DFT results

Within LDA, tetragonal Ag1 Ca1 In5 in P4/mmm is found to have an E_form of -0.3 eV per atom.
Within MACE-MPA-0 (machine-learned potential), Pd2CuAgSn8 in I4/mmm is found to have an E_form of -0.2 eV per atom.